amorphous Ga-Zn oxide (Ga:Zn = 2:1), Ga atom (bonded to 5 O; 3.64 Å from the defect) at interstitial H (charge -1; as H on metal; nearest metals Ga at 1.6 Å, Zn at 2.1 Å, Zn at 2.8 Å, Ga at 2.9 Å and Zn at 3.5 Å) by DFT (r2SCAN) (remark: not checked against measurements; a learned potential made the glass; usually not the lowest form at this charge; includes a lasting rearrangement of the glass; without the cell's charged background, about 0.2 eV higher per unit of positive charge; with the core hole its sign may differ) => ΔEB(Ga 1s, initial state) with respect to the pristine-film Ga average -0.02 eV, initial-state Ga 1s core-level shift (CLS) from the same atom's binding energy in the pristine structure 0.04 eV
amorphous Ga2O3, Ga atom (bonded to 4 O; to 5 O without the defect; 2.31 Å from the defect) at an O vacancy (charge 0; the missing O was bonded to 3 Ga; nearest metals Ga at 1.4 Å, Ga at 1.7 Å, Ga at 2.3 Å, Ga at 3.3 Å and Ga at 3.4 Å) by DFT (r2SCAN) (remark: not checked against measurements; a learned potential made the glass; includes a lasting rearrangement of the glass; with the core hole its sign may differ) => ΔEB(Ga 1s, initial state) with respect to the pristine-film Ga average 0.13 eV, initial-state Ga 1s core-level shift (CLS) from the same atom's binding energy in the pristine structure 0.10 eV
non-crystalline In-Ga oxide of metal composition In:Ga = 1:5, Ga atom (bonded to 5 O; 3.91 Å from the defect) at interstitial H (charge +1; as a hydroxyl; nearest metals Ga at 2.3 Å, In at 2.6 Å, Ga at 2.7 Å, In at 2.9 Å and In at 2.9 Å) by DFT (r2SCAN) (remark: not checked against measurements; a learned potential made the glass; without the cell's charged background, about 0.2 eV higher per unit of positive charge; with the core hole its sign may differ) => ΔEB(Ga 1s, initial state) with respect to the pristine-film Ga average 0.40 eV, initial-state Ga 1s core-level shift (CLS) from the same atom's binding energy in the pristine structure 0.14 eV